| Formula | Space group | Case | Theory | Remark | Pair interaction energy (negative = attractive) [eV] |
|---|---|---|---|---|---|
| Pd7SiAl8 | Cmmm | middle pair | DFT-PBEsol | doubtful | 0.469 |
| TaTi9Rh6 | P4/mmm | middle dopant–dopant configuration | PET-OMAD-S (machine-learned potential) | - | 0.005 |
| Bi2CN17 | P1 | middle pair | DFT (LDA) | doubtful: it includes the strain energy of another functional's geometry | -0.923 |
| W9Sn2Pt16 | C2 | far pair | HISS | doubtful: it includes the strain energy of another functional's geometry | 0.314 |
| Ga8Al4As2BiSb9 | Cm | dopants on mutually distant sites | PET-OMat-S (machine-learned potential) | - | -0.106 |
| Ta7Nb7V7C12P2 | R3 | dopants on mutually distant sites | DFT-r2SCAN | doubtful: the reference from which the result counts may be unsound | -0.674 |
| Ag8PdZnAl2 | I4mm | far pair | DFT-HSE06 | doubtful: it includes the strain energy of another functional's geometry | 0.156 |
| Ta4ScV7 | Cmm2 | close pair | DFT-r2SCAN | - | -0.342 |